RbTl₂InCl₄ (P2/m); r²SCAN+rVV10; b-axis hole mass mh,b: 0.43 mₑ; m*h (∥ [101̄]): 0.45 mₑ; m*h (∥ [101]): 0.48 mₑ
CoGaTeO₆ (P4₂nm); r²SCAN+U; ab-plane hole mass: 3.3 mₑ; c-axis hole effective mass: 8.2 mₑ
aluminum monosulfide (Imm2); DFT-r2SCAN; c-axis hole effective mass: 0.76 mₑ; b-axis hole mass mh,b: 0.85 mₑ; hole effective mass along a: 3.8 mₑ
Li3TbY2S6 (C2/m); DFT-r2SCAN; hole effective mass perpendicular to the ab plane: 0.45 mₑ; hole effective mass along a: 2.3 mₑ; b-axis hole mass mh,b: 2.3 mₑ
CaCu₂O₄ (Pmna); DFT-r2SCAN; hole effective mass along a: 2.0 mₑ; b-axis hole mass mh,b: 3.1 mₑ; c-axis hole effective mass: 38 mₑ
CdPaPuO₆ (P4₂nm); DFT-r2SCAN; ab-plane hole mass: 17 mₑ; c-axis hole effective mass: 3.5 mₑ
Ca₂FeCrO₅ (Pnma); r²SCAN+U; hole effective mass along a: 2.2 mₑ; c-axis hole effective mass: 2.3 mₑ
TlTaS₃ (Pnma); DFT-r2SCAN; b-axis hole mass mh,b: 1.2 mₑ; hole effective mass along a: 1.3 mₑ; c-axis hole effective mass: 1.3 mₑ
Cs2SnSe2S (C2/m); r²SCAN+rVV10; b-axis hole mass mh,b: 0.93 mₑ; effective mass of holes at 8° to the ab-plane normal: 4.1 mₑ; hole band mass in a direction inclined at 8° to [100]: 11 mₑ
CuGaZrS₃ (Cmcm); DFT-r2SCAN; b-axis hole mass mh,b: 0.28 mₑ; hole effective mass along a: 0.55 mₑ; c-axis hole effective mass: 0.67 mₑ
BaSr₂WN₄ (Pbca); DFT-r2SCAN; b-axis hole mass mh,b: 4.6 mₑ; hole effective mass along a: 6.1 mₑ; c-axis hole effective mass: 8.6 mₑ
Tl₂VTe₃O₁₂ (R3̄m); DFT-r2SCAN; ab-plane hole mass: 23 mₑ; c-axis hole effective mass: 24 mₑ
BaP (P6̄2m); r²SCAN+rVV10; ab-plane hole mass: 2.4 mₑ; c-axis hole effective mass: 1.3 mₑ
Ba₂ZnF₈ (C2/m); DFT-r2SCAN; hole effective mass mh* at 5° from [001]: 4.8 mₑ; hole eff. mass (5° from bc-plane normal): 13 mₑ; b-axis hole mass mh,b: 35 mₑ
iron vanadate (Imma); r²SCAN+U; hole effective mass along a: 2.1 mₑ; c-axis hole effective mass: 3.6 mₑ; b-axis hole mass mh,b: 3.8 mₑ
TlPCl₃ (P1̄); r²SCAN+rVV10; hole effective mass along a: 0.10 mₑ; b-axis hole mass mh,b: 2.4 mₑ